Computed values

| formula | system | method | remark | quadrupole coupling C_Q of ¹⁷O [MHz] |
|---|---|---|---|---|
| amorphous InGaZnO4 | O atom (bonded to 1 Ga and 2 Zn; to 2 Ga and 1 Zn without the defect; 2.40 Å from the defect) at an O vacancy (charge +2; the missing O was bonded to 1 In, 1 Ga and 2 Zn; nearest metals Zn at 2.2 Å, Zn at 2.4 Å, In at 2.4 Å, Ga at 3.0 Å and In at 3.6 Å) | LAK on r2SCAN geometries | such values missed their lab check; a learned potential made the glass; includes a lasting rearrangement of the glass | 5.06 |